DFT results

Crystal; Space group; Functional; Mean imaginary part of the interband dielectric function from 800 to 2500 nm
TiNbP; Pnma; DFT (r2SCAN); 48
Pd₉GaSn₂; P4/mmm; DFT (r2SCAN); 35
Pd₆Cu₅Zn; Cmmm; DFT (r2SCAN); 23
Mg₄Pd₄Pt₅; I4/m; DFT (r2SCAN); 51
TaFeNiRu; Pmmm; DFT (r2SCAN); 30
Ag₂Au₆Si; P6̄2m; DFT (r2SCAN); 54
Ta2Tc; I4/mmm; DFT (r2SCAN); 24
HfIrSn; P6̄2m; DFT (r2SCAN); 11
La₂PtGe; P2₁/m; DFT (r2SCAN); 28
Ca₂LaCBi; P4/mmm; r2SCAN+rVV10; 5.9
ZrTaMn4; R3m; DFT (r2SCAN); 36
CoGa2Se4; P-3m1; r2SCAN+rVV10; 1.8
Hf₄Co₃Ru; I4/mmm; DFT (r2SCAN); 19
SrFe₂Ga₉; P6/mmm; DFT (r2SCAN); 28
Ba2Zn5Si3; P4mm; DFT (r2SCAN); 20
SrAg3As2; C2/m; DFT (r2SCAN); 9.2
Ca₃Ni₂Rh₂As₄; P3̄m1; DFT (r2SCAN); 19
Zr₂RhIn; P4/mmm; DFT (r2SCAN); 37
La2Pd6AlB; R-3m; DFT (r2SCAN); 36
Hf₂RuB₂; P4/mbm; DFT (r2SCAN); 26
Mg₃Pd₃Au₂; Pmmm; DFT (r2SCAN); 36
CaLaNi2Al4; Amm2; DFT (r2SCAN); 30
Ni₃PdGa₃Al; R3; DFT (r2SCAN); 38
PrIrGe; Pnma; DFT (r2SCAN); 30